Calculations on the first transition state in the aqueous cleavage of the Si-C bond of Si(OH)F2-CH3 (a cluster model of a low-k organosilicate) by HF with H3O⁺ (3 further explicit waters, etchant at 1 mol/L, its parts already together, associative path; at this point: Si-F forms and H transfer) with B3LYP-D4/C-PCM yield a Si(central)–C(leaving) bond length of 1.840 Å, an absolute value of the imaginary frequency of 218 cm^-1, an internuclear distance of the nascent Si–F bond of 2.188 Å and an angle θ between the incipient bond and the bond to the leaving group (LG) of 82 degrees. With r2SCAN+rVV10, we obtain for cation-anion co-doped ZrO2 (Ta on 6.25% of metal sites, N on 3.12% of anion sites) in the antipolar orthorhombic Pbca phase (stress-free, one quasi-random Zr30Ta2O62N2 cell) an effective coordination number (ECN) of Ta of 6.8, an average first-shell bond length of Ta of 2.067 Å, an effective coordination number (ECN) of Zr of 6.8, an average first-shell bond length of Zr of 2.151 Å, an effective coordination number (ECN) of N of 3.8 and an average first-shell bond length of N of 2.115 Å. Calculations on H2O2* + Cl* → OOH* + HCl* over Rh(111) at an Cl precoverage of 6.0 per nm² (1.01 nm² cell) with r2SCAN+rVV10//rev-vdW-DF2 (remark: the same calculation in rev-vdW-DF2 missed its lab check on clean surfaces' barriers; only an estimate, as no saddle converged; the slab's lower magnetic state isn't used; the clean surface's value is doubtful; the top lies below the separated reactants or products) yield a transition-state destabilisation relative to the clean surface, both energies referenced to the gas (positive = less stable) of 0.33 eV. Calculations on Sb solute at the Σ17 (530)[001] symmetrical tilt GB in bcc Mo (one solute atom per 0.87 nm²) with RPBE (remark: only its sign in r2SCAN was checked against measurements) yield a solute-induced change in the work of separation per solute atom in the Rice-Wang model, solute staying where cleavage leaves it (negative = embrittling) of -1.49 eV. Calculations on migration of the sulfur interstitial in rutile tin(IV) oxide (path: the lowest for long-range travel along one line, charge +2) with r2SCAN meta-GGA (remark: a rival form or path lies close; not checked against measurements) yield an Em(ΔV/V0 = -1.5%, hydrostatic strain) of 1.290 eV, an Em(ΔV/V0 = +1.5%, hydrostatic strain) of 1.427 eV, an activation energy for migration under -2% biaxial strain in the (001) plane of 1.359 eV, an activation energy for migration under +2% biaxial strain in the (001) plane of 1.296 eV, a lowest migration barrier over all orientations with uniaxial stress along [100] giving -1% strain of 1.350 eV and a lowest migration barrier over all orientations with uniaxial stress along [100] giving +1% strain of 1.344 eV. With ωB97M-V//r2SCAN+rVV10, we obtain for SiH2(NEt2)2 adsorbed on fluorinated β-Ga2O3(010), with 2.9 terminal F and 8.7 bridging F per nm² (coverage 0.49 per nm², intact) (remark: not checked against measurements; the surface is metastable, as it has a lower form) an adsorption energy (negative if bound) of -2.39 eV. Calculations on the C_O-Cu_i associate in corundum (aluminum(III) oxide) (charge 0, C1 symmetry) with HSE06 at r2SCAN's lattice yield an interatomic distance d_C–Al from the defect C, averaged over 3 adjacent Al atoms of 1.919 Å. Calculations on the Nb_Zr-F_i associate in monoclinic zirconium(IV) oxide (charge -2, spin 1, about C1 symmetry, nucleus: Zr with 7 O at 2.08 to 2.25 Å, 3.51 Å from the atom with the most spin) with r2SCAN on HSE06 geometries yield a local spin population from Voronoi analysis of 0.010 electrons.